Computed values

1. amorphous Ga-Zn-O with Ga:Zn = 1:1, O vacancy holding two H (charge +1; as H2; the missing O was bonded to 2 Ga and 2 Zn; nearest metals Ga at 1.9 Å, Zn at 2.4 Å, Zn at 3.0 Å, Zn at 3.0 Å and Ga at 3.1 Å): HSE06 (remark: not checked against measurements; a learned potential made the glass) excess energy over the mean of the next higher and next lower charge states (positive means never the ground state) 1.51 eV
2. amorphous In-Ga-Zn-O (In:Ga:Zn = 1:3:6), O vacancy holding one H (charge 0; as H on metal; the missing O was bonded to 2 In, 1 Ga and 1 Zn; nearest metals In at 1.9 Å, Zn at 2.0 Å, Ga at 2.6 Å, In at 2.6 Å and Zn at 3.0 Å): HSE06 (remark: not checked against measurements; a learned potential made the glass) excess energy over the mean of the next higher and next lower charge states (positive means never the ground state) 1.38 eV
3. amorphous InGaZnO4 of low density (4.75 g/cm³), O vacancy holding one H (charge 0; as H on metal; the missing O was bonded to 2 In and 1 Zn; nearest metals Zn at 1.7 Å, In at 2.3 Å, In at 2.4 Å, Ga at 3.2 Å and Ga at 3.7 Å): HSE06 (remark: not checked against measurements; a learned potential made the glass) excess energy over the mean of the next higher and next lower charge states (positive means never the ground state) 0.90 eV
4. amorphous Ga-Zn-O with Ga:Zn = 1:5, O vacancy (charge +1; the missing O was bonded to 1 Ga and 2 Zn; nearest metals Ga at 1.7 Å, Zn at 1.9 Å, Zn at 2.0 Å, Ga at 3.1 Å and Zn at 3.2 Å): HSE06 (remark: not checked against measurements; a learned potential made the glass) excess energy over the mean of the next higher and next lower charge states (positive means never the ground state) 0.88 eV
5. amorphous In-Ga-Zn-O (In:Ga:Zn = 1:2:1), O vacancy holding one H (charge 0; as H on metal; the missing O was bonded to 3 In and 1 Ga; nearest metals Ga at 2.2 Å, In at 2.4 Å, In at 2.5 Å, In at 2.6 Å and Zn at 3.1 Å): HSE06 (remark: not checked against measurements; a learned potential made the glass; it may ionize in a larger cell) excess energy over the mean of the next higher and next lower charge states (positive means never the ground state) 0.63 eV
6. amorphous In-Ga-Zn-O (In:Ga:Zn = 1:1:2), O vacancy (charge +1; the missing O was bonded to 2 In and 2 Zn; nearest metals In at 2.0 Å, Zn at 2.0 Å, In at 2.5 Å, Zn at 2.6 Å and Zn at 3.5 Å): HSE06 (remark: not checked against measurements; a learned potential made the glass) excess energy over the mean of the next higher and next lower charge states (positive means never the ground state) 0.35 eV
7. am-Ga₂O₃, O vacancy (charge +1; the missing O was bonded to 3 Ga; nearest metals Ga at 1.9 Å, Ga at 2.2 Å, Ga at 2.6 Å, Ga at 2.7 Å and Ga at 2.9 Å): HSE06 (remark: not checked against measurements; a learned potential made the glass) excess energy over the mean of the next higher and next lower charge states (positive means never the ground state) 0.76 eV
8. amorphous In-Ga-Zn-O (In:Ga:Zn = 2:1:3), O vacancy (charge +1; the missing O was bonded to 1 In and 2 Zn; nearest metals Zn at 1.6 Å, In at 2.0 Å, Zn at 2.5 Å, Zn at 3.3 Å and Zn at 3.4 Å): HSE06 (remark: not checked against measurements; a learned potential made the glass; the structure isn't a minimum in HSE06; it may ionize in a larger cell) excess energy over the mean of the next higher and next lower charge states (positive means never the ground state) 0.90 eV